DFT results

hexagonal Zr4GeC2As(11-20) (space group P-6m2, No. 187), t_film = 5.0 Å; r2SCAN meta-GGA; mean nearest-neighbour distance: 2.325 Å; height difference between the highest and lowest nuclei in the film: 4.178 Å; separation of the closest pair of atoms: 2.167 Å
rhombohedral ordered Ba0.8Ca0.2Te (space group R-3m, No. 166); r2SCAN+SOC (remark: doubtful: it includes the strain energy of another functional's geometry); ΔE_f: -2.06 eV atom⁻¹
tetragonal MnCu4S5(100) (space group I-4, No. 82), t_film = 4.0 Å; GGA-PBEsol; mean nearest-neighbour distance: 2.145 Å; height difference between the highest and lowest nuclei in the film: 2.803 Å; separation of the closest pair of atoms: 2.108 Å
Ge6TeSe5 (space group Cm), neutral Se vacancy (site 3 of 3), 36-atom cell, from the pure elements; PET-OMat-S (machine-learned potential); defect formation enthalpy ΔH_f: 2.19 eV
cubic TaMn2Si (space group Fm-3m, No. 225); SevenNet-0 (machine-learned potential); longitudinal wave speed c_L in a polycrystal: 5.235 km s⁻¹; aggregate shear-wave velocity V_S: 2.080 km s⁻¹; θ_D from elastic constants: 301.3 K
trigonal Au4Ga3Sn3 (space group P3m1, No. 156); GGA-PBEsol; ΔE_f: -0.22 eV atom⁻¹
A15 V3Pd, Na dopant on a vanadium site, 1/24 substitution; HSE06 hybrid DFT; energy of substitution: 3.00 eV
tetragonal Nb7V (space group I4/mmm, No. 139), Zr dopant on a vanadium site, 1/4 substitution; r2SCAN meta-GGA; a-axis length: 4.654 Å; unit cell dimension c: 13.11 Å; mean dopant-site bond length (CN = 8): 2.915 Å; atomic volume change ΔΩ/Ω_0: 1.605 %